First-principles data

Formula  Case  Method  Bader charge of the reacting Cu atom at the transition state [e]  Bader charge of the reacting C atom at the transition state [e]  Bader charge of the reacting H atom at the transition state [e]
bare Cu(111) surface  reaction SiMe2(NMe2)2 → C6H17N2Si* + H* (by C-H scission; SiMe2(NMe2)2 = bis(dimethylamino)dimethylsilane), lateral cell area: 0.88 nm²  r²SCAN+rVV10  0.04  0.59  -0.28